Simulation summary

Pb₄SSe₂Te in #166 (R3m ordered phase, 40% dissimilar pairs) was studied in r²SCAN, where its energy per atom referenced to the R3m-ordered phase with 20% unlike pairs equals 0.121 meV atom⁻¹. Within Stillinger-Weber (force field), Cd₂HgZn₂Te₅ in #160 (R3m ordered phase, 40% dissimilar pairs) is found to have an energy per atom referenced to the R3m-ordered phase with 20% unlike pairs of -0.113 meV atom⁻¹. Within HSE06, Mg₂HgZnS₄ in #160 (R3m ordered phase, 30% dissimilar pairs) is found to have an energy per atom referenced to the R3m-ordered phase with 20% unlike pairs of -0.090 meV atom⁻¹. Within N12, MgCdHg₂Se₄ in #160 (R3m ordered phase, 40% dissimilar pairs) (remark: doubtful: it includes the strain energy of another functional's geometry) is found to have an energy per atom referenced to the R3m-ordered phase with 20% unlike pairs of 0.537 meV atom⁻¹.